- a 4-layer stack of BN in Ab Bc Cb Bc stacking, sites lettered from the bottom, anions in capitals: LDA (remark: not checked against measurements) out-of-plane distance between the interfacial atomic planes of layers 1 and 2 from the bottom 3.228 Å, out-of-plane distance between the interfacial atomic planes of layers 2 and 3 from the bottom 3.253 Å, out-of-plane distance between the interfacial atomic planes of layers 3 and 4 from the bottom 3.247 Å